First-principles data

When thermal ALD of Rh on Rh(111) from Rh(acac)3, then HCOOH (doses: 10 Pa for 2 s then 100 Pa for 10 s, with 5 s purges, acac: acetylacetonate) is calculated with a mean-field microkinetic model on rev-vdW-DF2 (worse than guessing on published processes) (remark: this model missed its lab check; the model has no sink for the precursor's carbon, so any that stays limits growth; no growth of Rh, with solid C favoured; that may be false, as this functional puts deposition too far uphill), the net number of Rh atoms deposited per unit area per cycle at 100 °C is 0.00 atoms/nm², the net number of Rh atoms deposited per unit area per cycle at 200 °C is 0.00 atoms/nm² and the net number of Rh atoms deposited per unit area per cycle at 300 °C is 0.083 atoms/nm².